Calculated properties

Crystal; Method; Remark; Standard deviation over samples of the activation energy of the defect's diffusivity (charge +2, 100 to 400 °C) [eV]
oxygen vacancy (V_O) in amorphous InGaZnO4 quenched at 3 K/ps; DD-PBE0 + transition-state theory with r²SCAN prefactors; "a learned potential made the glass; not checked against measurements"; 0.27